DFT results

Within DFT-PBEsol, Au2 In3 P2 Sb3 [C2/m, #12] (remark: doubtful: the cell and its end members may not have kept one structure) is found to have a ΔH_mix relative to In3Au2Sb5 (C2/m) and In3Au2P5 (C2/m) of -5.102 meV atom⁻¹.